Computed values

PBEsol gives 2H-silicon carbide a computed band gap of 2.2 eV. As measured, it has a band gap of 3.33 eV (2H, indirect).
PBE predicts that Co4Fe(110) surface [I4/mmm] (5.3 Å thick film) has a WF of 4.6 eV.